Simulation summary

crystal, space group, case, method, remark, result
triclinic Fe2CoPt5Ni4, "P1, #1", -, MACE-MPA-0 (machine-learned potential), -, enthalpy of formation -0.11 eV atom⁻¹
Sc2Te3, R-3, -, SCAN, -, calculated Eg^dir 0.656 eV
CoNiAl6, R3m, "(11-20) surface, 6.9 Å film", PBEsol, -, calculated VBM–CBM gap 0.00 eV
hexagonal HfPtAl(10-10) surface, "P-62m, #189", d_slab = 12.3 Å, LDA, doubtful: it includes the strain energy of another functional's geometry, surface energy 2.35 J m-2